MS-B86bl predicts that TiVPtTe6 (Cm) has a magnetic moment per atom of 0.21 μ_B/atom.

DFT (LDA) predicts that FePt2Zn (P4/mmm) (+2.4% equibiaxial strain in (001)) has a magnetic moment per atom of 0.84 μ_B/atom.

MS-PBEl predicts that VPtSe3Te (Cm) (+3% equibiaxial strain in (100)) has a magnetic moment per atom of 0.17 μ_B/atom.

DFT (LDA) gives CoNiCu3 (Cm) a magnetic moment per atom of 0.39 μ_B/atom.

MS1 predicts that V2Co4PtGeSi4 (I4mm) has a magnetic moment per atom of 0.26 μ_B/atom.

DFT (LDA) gives WPt2Co (Cmcm) (under an applied pressure of 2 GPa) a magnetic moment per atom of 0.06 μ_B/atom.

LAK predicts that VAgCd2 (P4/mmm) has a magnetic moment per atom of 0.00 μ_B/atom.

mTASK gives Ti2Ag (Cmmm) a magnetic moment per atom of 1.35 μ_B/atom.

DFT-HSE06 gives BaNiSe2O8 (R-3) a magnetic moment per atom of 0.17 μ_B/atom.

DFT (LDA) gives V3CrN4 (R-3m) (remark: doubtful) a magnetic moment per atom of 0.21 μ_B/atom.

DFT-r2SCAN gives MoTlOCl4 (C2) a magnetic moment per atom of 0.14 μ_B/atom.

AM05 predicts that Ba3ScMn2O9 (P-3m1) has a magnetic moment per atom of 0.00 μ_B/atom.

mBEEF gives TiCoCu (P4/nmm) a magnetic moment per atom of 0.30 μ_B/atom.

DFT-r2SCAN gives Fe2PtAu3Ir2 (Pmmm) (+0.8% equibiaxial strain in (010)) a magnetic moment per atom of 1.13 μ_B/atom.

HSEsol gives Nb2CoAl4 (Cm) (spins antiparallel between neighbouring (001) planes) a magnetic moment per atom of 0.00 μ_B/atom.

DFT-r2SCAN gives KLaFeCl6 (P312) a magnetic moment per atom of 0.44 μ_B/atom.